Computed values

Q: What does r2SCAN give for the bcc Mo(001) / Si-terminated C11b MoSi2(001) junction (listed from the bottom up, strained by up to 0.8%, close-packed rows parallel) (remark: an idealized interface)?
A: The net Bader charge per unit area of the lower Mo is 2.4 e/nm² and the upper-MoSi2 net Bader charge per unit area is -2.4 e/nm².